Q: What does r2SCAN give for Mg$_2$Zn$_2$CdSe$_4$Te (Cm, No. 8) (Cm order with 47% unlike pairs)?
A: The unit-cell edge length a is 34.68 angstrom, the unit-cell parameter b is 4.209 angstrom, the c-axis length is 7.308 angstrom, the ρ is 4.589 g/cc, the average nearest-neighbor distance is 2.535 angstrom and the conventional unit cell angle β is 93.96 °.

Task: estimate the HSE03 result for Y4SnSbS2 (P2/m).
Answer: calculated E$_g$ 0.00 eV

Q: What does r2SCAN give for RhBiSe (P213) (+2% biaxial strain in the (111) plane)?
A: The mean atomic volume is 21.8 A^3/atom.

Q: What does r2SCAN give for D022 niobium trialuminide (I4/mmm, No. 139) (-1% biaxial strain in the (110) plane)?
A: The strain perpendicular to the (110) plane is 0.267 %.

Task: estimate the PBEsol result for Pb3CdSSe3 (P4mm) (+1% biaxial strain in the (001) plane).
Answer: total energy per atom referenced to zero strain 2.094 meV atom⁻¹ and mean in-plane stress (negative in compression) 1.372 GPa

Task: estimate the r2SCAN result for LaZrNO$_2$ (Pmma, No. 51).
Answer: mean atomic volume 14.4 A^3/atom

Q: What does HSE06 give for W5Se6Te4 (P-3m1) (remark: doubtful: it includes the strain energy of another functional's geometry)?
A: The enthalpy of formation is -0.12 eV atom⁻¹.

Task: estimate the rVV10 result for face-centered cubic krypton.
Answer: electron effective mass 0.43 m₀
In the lab, it shows an electron mass of 0.5 m_e (solid, from Wannier series of methyl iodide impurity, impurity absorption spectra).

Q: What does BEEF-vdW give for Sn$_2$N$_2$Se (P6$_3$/mmc, No. 194)?
A: The calculated E$_g$ is 0.00 eV.

Task: estimate the HSE12s result for RuPt$_6$Ni (P4/mmm, No. 123) (on the lattice of RuIr6Ni) (remark: doubtful).
Answer: net spin moment 0.79 Bohr magnetons per atom

Task: estimate the TM result for RhCu$_5$ (Amm2, No. 38).
Answer: DOS near E$_F$ (about ±0.2 eV) 0.615 states/eV per atom

Q: What does PBEsol+DMFT give for Hf$_2$VS$_2$Se$_4$ (P$\bar{3}$m1, No. 164)?
A: The largest screened d-shell local moment in the paramagnetic phase is 0.991 μ_B, the maximum instantaneous local moment of a d shell is 1.993 μ_B and the m*/m$_{band}$ is 1.954.